Computed values

gallium zinc oxide (amorphous, 5 Ga per 1 Zn), O atom (bonded to 2 Ga at 1.77 to 1.80 Å), quenched sample no. 7, free of defects / LAK on r2SCAN geometries (remark: such values missed their lab check; a learned potential made the glass) / ¹⁷O C_Q: -4.44 MHz